Simulation summary

| formula | symmetry | system | method | remark | result |
|---|---|---|---|---|---|
| Ca$_{2}$B$_{2}$O$_{5}$ | P2$_{1}$/c | hole carriers | HSE06+SOC | - | 900 K Seebeck coefficient when doped to 1e+18 carriers per cubic centimeter 769 μV K⁻¹; 900 K Seebeck coefficient when doped to 1e+19 carriers per cubic centimeter 571 μV K⁻¹; 900 K Seebeck coefficient when doped to 1e+20 carriers per cubic centimeter 372 μV K⁻¹; 900 K Seebeck coefficient when doped to 1e+21 carriers per cubic centimeter 168 μV K⁻¹ |
| pyrochlore Sc$_{2}$Ge$_{2}$O$_{7}$ | - | hole carriers | r2SCAN+SOC | - | 900 K Seebeck coefficient when doped to 1e+18 carriers per cubic centimeter 857 μV K⁻¹; 900 K Seebeck coefficient when doped to 1e+19 carriers per cubic centimeter 659 μV K⁻¹; 900 K Seebeck coefficient when doped to 1e+20 carriers per cubic centimeter 461 μV K⁻¹; 900 K Seebeck coefficient when doped to 1e+21 carriers per cubic centimeter 262 μV K⁻¹ |
| β-CrHgO$_{4}$ | - | n-type conduction | HSE06+SOC | - | 900 K Seebeck coefficient when doped to 1e+18 carriers per cubic centimeter -740 μV K⁻¹; 900 K Seebeck coefficient when doped to 1e+19 carriers per cubic centimeter -542 μV K⁻¹; 900 K Seebeck coefficient when doped to 1e+20 carriers per cubic centimeter -346 μV K⁻¹; 900 K Seebeck coefficient when doped to 1e+21 carriers per cubic centimeter -166 μV K⁻¹ |
| YSeF | P2$_{1}$/m | n-type conduction | r2SCAN+SOC | - | 900 K Seebeck coefficient when doped to 1e+18 carriers per cubic centimeter -712 μV K⁻¹; 900 K Seebeck coefficient when doped to 1e+19 carriers per cubic centimeter -514 μV K⁻¹; 900 K Seebeck coefficient when doped to 1e+20 carriers per cubic centimeter -316 μV K⁻¹; 900 K Seebeck coefficient when doped to 1e+21 carriers per cubic centimeter -122 μV K⁻¹ |
| CaSr$_{2}$Se$_{3}$ | P$\bar{3}$m1 | n-type conduction | r2SCAN+SOC | - | 900 K Seebeck coefficient when doped to 1e+18 carriers per cubic centimeter -636 μV K⁻¹; 900 K Seebeck coefficient when doped to 1e+19 carriers per cubic centimeter -438 μV K⁻¹; 900 K Seebeck coefficient when doped to 1e+20 carriers per cubic centimeter -245 μV K⁻¹; 900 K Seebeck coefficient when doped to 1e+21 carriers per cubic centimeter -86 μV K⁻¹ |
| BiTeO$_{4}$ | C2 | hole carriers | r2SCAN+SOC | - | 900 K Seebeck coefficient when doped to 1e+18 carriers per cubic centimeter 775 μV K⁻¹; 900 K Seebeck coefficient when doped to 1e+19 carriers per cubic centimeter 576 μV K⁻¹; 900 K Seebeck coefficient when doped to 1e+20 carriers per cubic centimeter 378 μV K⁻¹; 900 K Seebeck coefficient when doped to 1e+21 carriers per cubic centimeter 183 μV K⁻¹ |
| BiAlO3 | Pcca | holes | HSE06+SOC | - | 900 K Seebeck coefficient when doped to 1e+18 carriers per cubic centimeter 755 μV K⁻¹; 900 K Seebeck coefficient when doped to 1e+19 carriers per cubic centimeter 556 μV K⁻¹; 900 K Seebeck coefficient when doped to 1e+20 carriers per cubic centimeter 359 μV K⁻¹; 900 K Seebeck coefficient when doped to 1e+21 carriers per cubic centimeter 172 μV K⁻¹ |
| ZnCu$_{2}$SiSe$_{2}$S$_{2}$ | C2 | n-type conduction | r2SCAN+SOC | - | 900 K Seebeck coefficient when doped to 1e+18 carriers per cubic centimeter -456 μV K⁻¹; 900 K Seebeck coefficient when doped to 1e+19 carriers per cubic centimeter -268 μV K⁻¹; 900 K Seebeck coefficient when doped to 1e+20 carriers per cubic centimeter -146 μV K⁻¹ |
| SiSe$_{2}$ | P2$_{1}$/c | n-type conduction | HSE06+SOC | - | 900 K Seebeck coefficient when doped to 1e+18 carriers per cubic centimeter -710 μV K⁻¹; 900 K Seebeck coefficient when doped to 1e+19 carriers per cubic centimeter -512 μV K⁻¹; 900 K Seebeck coefficient when doped to 1e+20 carriers per cubic centimeter -315 μV K⁻¹; 900 K Seebeck coefficient when doped to 1e+21 carriers per cubic centimeter -128 μV K⁻¹ |
| Tl2HgSnTe4 | I-42m | electrons | r2SCAN+SOC | The undoped crystal's own electrons and holes change the coefficient by 10 μV/K or more up to 10¹⁸ per cm³ at 300 K, up to 10¹⁹ at 600 K and up to 10¹⁹ at 900 K, and the second set's often at heavier doping and lower temperature too. Those values hang on the gap, and on giving electrons and holes the same relaxation time. r2SCAN usually makes a gap too narrow. HSE06 gives these bands a gap of 0.38 eV | 900 K Seebeck coefficient when doped to 1e+18 carriers per cubic centimeter -149 μV K⁻¹; 900 K Seebeck coefficient when doped to 1e+19 carriers per cubic centimeter -185 μV K⁻¹; 900 K Seebeck coefficient when doped to 1e+20 carriers per cubic centimeter -176 μV K⁻¹; 900 K Seebeck coefficient when doped to 1e+21 carriers per cubic centimeter -81 μV K⁻¹ |
| GaSrAsO | P6$_{3}$mc | hole carriers | HSE06+SOC | - | 900 K Seebeck coefficient when doped to 1e+18 carriers per cubic centimeter 608 μV K⁻¹; 900 K Seebeck coefficient when doped to 1e+19 carriers per cubic centimeter 412 μV K⁻¹; 900 K Seebeck coefficient when doped to 1e+20 carriers per cubic centimeter 234 μV K⁻¹; 900 K Seebeck coefficient when doped to 1e+21 carriers per cubic centimeter 101 μV K⁻¹ |
| glaserite-type V$_{2}$YK$_{3}$O$_{8}$ | - | hole carriers | r2SCAN+SOC | - | 900 K Seebeck coefficient when doped to 1e+18 carriers per cubic centimeter 855 μV K⁻¹; 900 K Seebeck coefficient when doped to 1e+19 carriers per cubic centimeter 656 μV K⁻¹; 900 K Seebeck coefficient when doped to 1e+20 carriers per cubic centimeter 458 μV K⁻¹; 900 K Seebeck coefficient when doped to 1e+21 carriers per cubic centimeter 259 μV K⁻¹ |